monoclinic HfO2 (P21/c), C on O's site, charge -1, spin 1/2, on the O site with 4 Hf at a mean 2.20 Å, about C1 symmetry, nucleus: O with 3 Hf at 2.04 to 2.15 Å, 2.91 Å from the atom with the most spin | DD-PBE0 on HSE06 geometries (remark: this charge is never the stable one) | ¹⁷O A<sub>iso</sub>: -8.34 MHz | anisotropic ¹⁷O hyperfine coupling constant b (A∥ = a + 2b): -4.17 MHz | ¹⁷O C<sub>Q</sub>: -0.72 MHz | N↑ − N↓ in the atom's Voronoi cell: 0.027 electrons